Crystal  Space group  Functional  Remark  Result
CsCrF4  P-62m, #189  r²SCAN+U  -  principal EFG component V_zz at the Cs site -3.35 ×10²¹ V/m²; η_Q(Cs) 0.50; Cs quadrupolar coupling constant C_Q (absolute value) 0.277 MHz; frequency of the uppermost Cs NQR line 0.058 MHz; principal EFG component V_zz at the Cr site 3.90 ×10²¹ V/m²; η_Q(Cr) 0.02
CsCuGeF6  C2, #5  DFT (r2SCAN)  -  electron mass in a direction 8° away from the perpendicular to the b–c plane 0.59 m_0; m_e* along b 0.73 m_0; electron effective mass at 8° from the c axis 0.82 m_0
AuBiSb2  C2/m, #12  r²SCAN+rVV10  -  ε″ (interband, 3 eV) 7.2; ε″ (interband, 5 eV) 3.9
Fe3NiAl4  P4/mmm, #123  DFT (r2SCAN)  -  volume per atom 12.6 Å³/atom
YBiWO6  P-31c  DFT (r2SCAN)  -  bulk modulus B 133 GPa
SrRh12Si6  R-3m  DFT (r2SCAN)  -  ratio of absorption cross-section to particle volume for a small sphere suspended in water at wavelengths of 400 to 700 nm 17 μm²/μm³; ratio of absorption cross-section to particle volume for a small sphere suspended in water at wavelengths of 700 to 1350 nm 6.3 μm²/μm³
AgRh2Te4  Fd-3m  r²SCAN+rVV10  -  wavelength of the reflectance dip 410 nm; minimum reflectance of the dip 41 %
Rb3CeTb2S6  C2/m  r²SCAN+rVV10  4f levels left out  E_hull 3 meV/atom; ρ 4.49 g/cm³; total magnetic moment without the Tb 4f contribution 1 μB per formula unit
Ca3BiP  P21/m  r²SCAN+rVV10 shifted to the HSE06 gap  -  refractive index along the b axis at 589 nm 3.23; index of refraction at 34° to the a-axis for a wavelength of 589 nm 3.76; n at 589 nm along the indicatrix axis 40° from the crystallographic c axis 4.07
SrMg2InSi  I4mm, #107  DFT (r2SCAN)  -  principal EFG component V_zz at the Si site 2.08 ×10²¹ V/m²; η_Q(Si) 0.00
SrHf7O15  P-1, #2  hybrid DFT (HSE06)  -  computed band gap 5.89 eV
In5Sn  C2/m, #12  DFT (r2SCAN)  -  worst-axis ρ_0λ 10.1 ×10⁻¹⁶ Ω m²